Simulation summary

[PBE0-D3(BJ) on r2SCAN+rVV10 geometries] Ga2O3 with an amorphous structure, reaction Ga-O + H2 → Ga-H + H-O of one molecule with one Ga-O bond, single reaction site chosen for low ETS and low E_product, 1.78 Å bond, first shell of attacked Ga: 4 O, of leaving O: 2 Ga, θ(Ga–O–Ga) = 140° (remark: the same calculation in r2SCAN+rVV10 missed its lab check on reaction energies; a learned potential made the glass; other bonds change too; the search is unsure in glasses with a metal; reducing the cations instead may be far more favourable; the attacked bond doesn't fully break): ΔEr with respect to the isolated gas molecule and the empty glass host (exothermic if < 0) = -0.69 eV
[RPBE//r2SCAN+rVV10] In2O3(111) (bixbyite, Ia-3, fluorinated surface, 3.4 F/nm²), ligand transfer F* + AlH(CH3)2 → H* + AlF(CH3)2, which hands H to a top In atom (originally bonded to 3 O and 3 F), lateral cell area of 1.78 nm² (remark: not checked against measurements): E_rxn, isolated reactants to isolated products = -0.51 eV, reaction energy from the separated reactants to the adsorbed products, before desorption = -0.80 eV, product desorption energy = 0.29 eV
[rev-vdW-DF2] the reaction iPr-amd* → CH3CH(CH2)NC(CH3)NCH(CH3)CH3* + H* on Ni/Si-terminated NiSi(010) (axes b < a < c), iPr-amd: N,N'-diisopropylacetamidinate (remark: not checked against measurements): reaction energy with each species adsorbed separately = -0.49 eV
[RPBE//r2SCAN+rVV10] hexagonal wurtzite ZnO(0001) surface hydroxylated with 5.6 bridge-bonded OH per nm², reaction OH* + H2S → SH* + H2O (surface group's replacement), 1.08 nm² slab cell (remark: not checked against measurements; other bonds change too; the polar slab has an unscreened field; the product isn't quite the equation's): energy of reaction between isolated reactants and isolated products = -0.87 eV, desorption energy of the gaseous product = 0.39 eV
[r2SCAN+rVV10//rev-vdW-DF2] decomposition of chemisorbed or physisorbed CH2OH to surface-bound CHOH and H on Al/Ru-terminated RuAl(110) (remark: not checked against measurements; the slab's lower magnetic state isn't used): reaction energy with each species adsorbed separately = -0.70 eV
[RPBE//rev-vdW-DF2] elementary step SiH2Cl2* → SiHCl2* + H* on tetragonal WSi2(112) (Si termination) with N(CH3)2 pre-adsorbed at 4.0 per nm², simulation cell of 1.24 nm² in the surface plane (remark: not checked against measurements): reaction energy with each species adsorbed separately = 0.28 eV
[HSE06-D3(BJ)//r2SCAN+rVV10] bare Ge(100), with buckled dimers (p(2×2)), reaction TiCl3* → TiCl2* + Cl* (further dissociation; following TiCl4 → TiCl3* + Cl*; the grafted Ti is bonded to two Ge of the surface), 1.28 nm² slab cell (remark: not checked against measurements; a state may be no true minimum): net energy change on reaction, ΔE = 0.44 eV
[r2SCAN+rVV10//rev-vdW-DF2] cyclo[CCCH2CH2CCCH2CH2]* → cyclo[CCCH2CH2CCCH2CH]* + H* on Ir(100) (remark: not checked against measurements): reaction energy with each species adsorbed separately = -0.30 eV